{"formula": "4H-SiC", "sg": "P6_3mc", "case": "manganese-on-carbon substitution, polytype 4H, k site, charge state +1, 2 unpaired e⁻, off-site Mn_i-V_C-like configuration, carrier scattering excluded, N_def = 1E20/cm³", "xc": "HSE06 (partly with r2SCAN force constants) + T-matrix and Boltzmann transport", "remark": "the same calculation in r2SCAN missed its lab check on dopants that give free carriers; the defect's scattering is probably a little low; leaves out scattering by the defect's spin or reorientation; from a small supercell, whose images affect the defect strongly", "phonon thermal conductivity normal to the c-axis at 300 K [W/(m·K)]": 167, "phonon thermal conductivity parallel to the c-axis at T = 300 K [W/(m·K)]": 150}